Computed values

## copper cadmium germanium sulfide in P1
WC results
orientationally averaged effective hole mass (harmonic average): 0.325 m_0